Calculated properties

hexagonal niobium ruthenium germanide (NbRuGe) (P$\bar{6}$m2, No. 187) / rMS-RPBEl / volume per atom 15.3 Å³/atom